Computed values

Q: What does MACE-MPA-0 (machine-learned potential) give for magnesium aluminum hafnium oxide (MgAl2HfO6) (space group R3, #146) (remark: without LO-TO splitting)?
A: The top optical phonon is 691 cm-1.